LDA run on polar orthorhombic (Pca21) ZrO2 with Ce on 6.25% of the cation sites, (111) film at -2% biaxial strain, one quasi-random Zr30Ce2O64 cell, uniform polarization reversal through the tetragonal structure (remark: the same calculation in r2SCAN+rVV10 missed its lab check; real films switch at far lower fields) finished: intrinsic Ec from the steepest slope of the path (forward) = 11.0 MV/cm, intrinsic coercive field from max. dE/dP along the path, backward switching = 8.6 MV/cm
r2SCAN+rVV10 run on polar orthorhombic (Pca21) ZrO2 with Ge on 3.12% of the cation sites and uncompensated vacancies on 3.12% of the O sites, stress-free, one quasi-random Zr31GeO62 cell, uniform polarization reversal with the polar and spacer layers swapping roles (remark: this method missed its lab check; real films switch at far lower fields) finished: intrinsic Ec from the steepest slope of the path (forward) = 8.5 MV/cm, intrinsic coercive field from max. dE/dP along the path, backward switching = 6.2 MV/cm
LDA run on polar orthorhombic (Pca21) Hf0.5Zr0.5O2 with Mg on 3.12% of the cation sites and compensating vacancies on 1.56% of the O sites, (001) film, 0% biaxial strain, Zr16Hf15MgO63 SQS cell, homogeneous polarization switching via Pbcm with O crossing the cation planes (remark: the same calculation in r2SCAN+rVV10 missed its lab check; real films switch at far lower fields) finished: intrinsic Ec from the steepest slope of the path (forward) = 16.5 MV/cm, intrinsic coercive field from max. dE/dP along the path, backward switching = 16.6 MV/cm
LDA run on polar orthorhombic (Pca21) Hf0.5Zr0.5O2 with La on 6.25% of the cation sites and compensating vacancies on 1.56% of the O sites, biaxially strained (0%) (001) film, single Hf15Zr15La2O63 SQS, coherent polarization reversal through the tetragonal structure (remark: the same calculation in r2SCAN+rVV10 missed its lab check; the tetragonal structure is distorted; real films switch at far lower fields) finished: intrinsic Ec from the steepest slope of the path (forward) = 9.7 MV/cm, intrinsic coercive field from max. dE/dP along the path, backward switching = 7.7 MV/cm
LDA run on wurtzite GaN with Dy on 8.33% of the cation sites, stress-free, one quasi-random Ga44Dy4N48 cell, uniform polarization reversal through the layered hexagonal structure (remark: the same calculation in r2SCAN+rVV10 missed its lab check; real films switch at far lower fields) finished: intrinsic Ec from the steepest slope of the path (forward) = 36.2 MV/cm, intrinsic coercive field from max. dE/dP along the path, backward switching = 36.3 MV/cm
r²SCAN run on polar orthorhombic (Pca21) Hf0.5Zr0.5O2 with Gd on 6.25% of the cation sites and compensating vacancies on 1.56% of the O sites, biaxially strained (+1%) (111) film, single Hf15Zr15Gd2O63 SQS, coherent polarization reversal through the tetragonal structure (remark: the same calculation in r2SCAN+rVV10 missed its lab check; the tetragonal structure is distorted; real films switch at far lower fields) finished: intrinsic Ec from the steepest slope of the path (forward) = 14.2 MV/cm, intrinsic coercive field from max. dE/dP along the path, backward switching = 9.8 MV/cm
r²SCAN run on polar orthorhombic (Pca21) ZrO2 with Ga on 6.25% of the cation sites and Nb on 6.25% of the cation sites, stress-free, one quasi-random Zr28Ga2Nb2O64 cell, uniform polarization reversal with oxygen crossing the cation planes, through Pbcm (remark: the same calculation in r2SCAN+rVV10 missed its lab check; real films switch at far lower fields) finished: intrinsic Ec from the steepest slope of the path (forward) = 13.7 MV/cm, intrinsic coercive field from max. dE/dP along the path, backward switching = 13.1 MV/cm
r2SCAN+rVV10 run on AlN (wurtzite), Y content 4.17% of cation sites, 0 GPa, one Al46Y2N48 quasirandom supercell, spatially uniform +P to −P switching through P6_3/mmc (remark: this method missed its lab check; real films switch at far lower fields) finished: intrinsic Ec from the steepest slope of the path (forward) = 30.4 MV/cm, intrinsic coercive field from max. dE/dP along the path, backward switching = 30.4 MV/cm
r²SCAN run on polar orthorhombic (Pca21) Hf0.5Zr0.5O2 with Sc on 6.25% of the cation sites and compensating vacancies on 1.56% of the O sites, (001) film, -1% biaxial strain, Hf15Zr15Sc2O63 SQS cell, homogeneous polarization switching via Pbcm with O crossing the cation planes (remark: the same calculation in r2SCAN+rVV10 missed its lab check; real films switch at far lower fields) finished: intrinsic Ec from the steepest slope of the path (forward) = 18.0 MV/cm, intrinsic coercive field from max. dE/dP along the path, backward switching = 18.1 MV/cm
r²SCAN run on Ce-alloyed polar Pca2₁ HfO2 with Ce on 6.25% of cation sites, (001) film, -1% biaxial strain, Hf30Ce2O64 SQS cell, homogeneous polarization switching via Pbcm with O crossing the cation planes (remark: the same calculation in r2SCAN+rVV10 missed its lab check; real films switch at far lower fields) finished: intrinsic Ec from the steepest slope of the path (forward) = 20.2 MV/cm, intrinsic coercive field from max. dE/dP along the path, backward switching = 20.3 MV/cm
PBEsol run on polar orthorhombic (Pca21) ZrO2 with Sm on 6.25% of the cation sites and compensating vacancies on 1.56% of the O sites, stress-free, one quasi-random Zr30Sm2O63 cell, uniform polarization reversal with oxygen crossing the cation planes, through Pbcm (remark: the same calculation in r2SCAN+rVV10 missed its lab check; real films switch at far lower fields) finished: intrinsic Ec from the steepest slope of the path (forward) = 15.2 MV/cm, intrinsic coercive field from max. dE/dP along the path, backward switching = 14.7 MV/cm
LDA run on polar orthorhombic (Pca21) ZrO2 with La on 12.5% of the cation sites and F on 6.25% of the anion sites, stress-free, one quasi-random Zr28La4O60F4 cell, uniform polarization reversal through the tetragonal structure (remark: the same calculation in r2SCAN+rVV10 missed its lab check; real films switch at far lower fields) finished: intrinsic Ec from the steepest slope of the path (forward) = 6.9 MV/cm, intrinsic coercive field from max. dE/dP along the path, backward switching = 2.3 MV/cm
r²SCAN run on Ti-alloyed polar Pca2₁ Hf0.5Zr0.5O2 with Ti on 9.38% of cation sites, zero stress, single Zr15Hf14Ti3O64 SQS, homogeneous polarization switching via the tetragonal phase (remark: the same calculation in r2SCAN+rVV10 missed its lab check; real films switch at far lower fields) finished: intrinsic Ec from the steepest slope of the path (forward) = 8.9 MV/cm, intrinsic coercive field from max. dE/dP along the path, backward switching = 13.3 MV/cm
LDA run on polar orthorhombic (Pca21) ZrO2 with Ca on 3.12% of the cation sites and compensating vacancies on 1.56% of the O sites, (001) thin film, in-plane biaxial strain -3%, one Zr31CaO63 quasirandom supercell, homogeneous ferroelectric switching along the polar/spacer layer-exchange path (remark: the same calculation in r2SCAN+rVV10 missed its lab check; real films switch at far lower fields) finished: intrinsic Ec from the steepest slope of the path (forward) = 13.7 MV/cm, intrinsic coercive field from max. dE/dP along the path, backward switching = 10.4 MV/cm
r2SCAN+rVV10 run on polar orthorhombic (Pca21) Hf0.5Zr0.5O2 with Sb on 6.25% of the cation sites and compensating vacancies on 1.56% of the O sites, unstressed, a single quasi-random Hf15Zr15Sb2O63 supercell, uniform P reversal in which polar and spacer layers trade places (remark: this method missed its lab check; another path to the same state is lower; real films switch at far lower fields) finished: intrinsic Ec from the steepest slope of the path (forward) = 17.6 MV/cm, intrinsic coercive field from max. dE/dP along the path, backward switching = 13.5 MV/cm
r²SCAN run on Ga0.75Sc0.25N (wurtzite), Al content 8.33% of cation sites, 0 GPa, one Ga32Sc12Al4N48 quasirandom supercell, spatially uniform +P to −P switching through P6_3/mmc (remark: the same calculation in r2SCAN+rVV10 missed its lab check; real films switch at far lower fields) finished: intrinsic Ec from the steepest slope of the path (forward) = 26.2 MV/cm, intrinsic coercive field from max. dE/dP along the path, backward switching = 26.3 MV/cm
PBEsol run on polar orthorhombic (Pca21) HfO2 with Ba on 3.12% of the cation sites and compensating vacancies on 1.56% of the O sites, (001) film at -3% biaxial strain, one quasi-random Hf31BaO63 cell, uniform polarization reversal with the polar and spacer layers swapping roles (remark: the same calculation in r2SCAN+rVV10 missed its lab check; real films switch at far lower fields) finished: intrinsic Ec from the steepest slope of the path (forward) = 17.3 MV/cm, intrinsic coercive field from max. dE/dP along the path, backward switching = 14.6 MV/cm
r2SCAN+rVV10 run on polar orthorhombic (Pca21) HfO2 with Sc on 3.12% of the cation sites and Ta on 3.12% of the cation sites, unstressed, a single quasi-random Hf30ScTaO64 supercell, uniform P reversal in which polar and spacer layers trade places (remark: this method missed its lab check; real films switch at far lower fields) finished: intrinsic Ec from the steepest slope of the path (forward) = 16.3 MV/cm, intrinsic coercive field from max. dE/dP along the path, backward switching = 16.2 MV/cm
LDA run on polar orthorhombic (Pca21) ZrO2 with Gd on 6.25% of the cation sites and compensating vacancies on 1.56% of the O sites, (001) film at +1% biaxial strain, one quasi-random Zr30Gd2O63 cell, uniform polarization reversal with oxygen crossing the cation planes, through Pbcm (remark: the same calculation in r2SCAN+rVV10 missed its lab check; real films switch at far lower fields) finished: intrinsic Ec from the steepest slope of the path (forward) = 16.2 MV/cm, intrinsic coercive field from max. dE/dP along the path, backward switching = 14.7 MV/cm
r²SCAN run on polar orthorhombic (Pca21) HfO2 with Y on 6.25% of the cation sites and Nb on 6.25% of the cation sites, zero stress, single Hf28Y2Nb2O64 SQS, homogeneous polarization switching via Pbcm, O ions crossing the cation planes (remark: the same calculation in r2SCAN+rVV10 missed its lab check; real films switch at far lower fields) finished: intrinsic Ec from the steepest slope of the path (forward) = 18.2 MV/cm, intrinsic coercive field from max. dE/dP along the path, backward switching = 18.0 MV/cm
LDA run on O-deficient orthorhombic Pca2_1 HfO2 with uncompensated vacancies on 1.56% of the O sites, (001) film at -2% biaxial strain, Hf32O63 cell, uniform polarization reversal with oxygen crossing the cation planes, through Pbcm (remark: the same calculation in r2SCAN+rVV10 missed its lab check; real films switch at far lower fields) finished: intrinsic Ec from the steepest slope of the path (forward) = 22.4 MV/cm, intrinsic coercive field from max. dE/dP along the path, backward switching = 22.5 MV/cm
r2SCAN+rVV10 run on polar orthorhombic (Pca21) ZrO2 with Gd on 6.25% of the cation sites, Ge on 3.12% of the cation sites and compensating vacancies on 1.56% of the O sites, stress-free, one quasi-random Zr29Gd2GeO63 cell, uniform polarization reversal with the polar and spacer layers swapping roles (remark: this method missed its lab check; real films switch at far lower fields) finished: intrinsic Ec from the steepest slope of the path (forward) = 9.2 MV/cm, intrinsic coercive field from max. dE/dP along the path, backward switching = 5.9 MV/cm
PBEsol run on charge-compensated Gd/Ce co-doped polar orthorhombic ZrO2 (Pca2_1) with Gd on 6.25% and Ce on 3.12% of cation sites and vacancies on 1.56% of O sites, zero stress, single Zr29Gd2CeO63 SQS, homogeneous polarization switching via Pbcm, O ions crossing the cation planes (remark: the same calculation in r2SCAN+rVV10 missed its lab check; real films switch at far lower fields) finished: intrinsic Ec from the steepest slope of the path (forward) = 13.8 MV/cm, intrinsic coercive field from max. dE/dP along the path, backward switching = 16.9 MV/cm
r²SCAN run on Sn-alloyed polar Pca2₁ ZrO2 with Sn on 12.5% of cation sites, zero stress, single Zr28Sn4O64 SQS, homogeneous polarization switching via the tetragonal phase (remark: the same calculation in r2SCAN+rVV10 missed its lab check; real films switch at far lower fields) finished: intrinsic Ec from the steepest slope of the path (forward) = 8.7 MV/cm, intrinsic coercive field from max. dE/dP along the path, backward switching = 10.7 MV/cm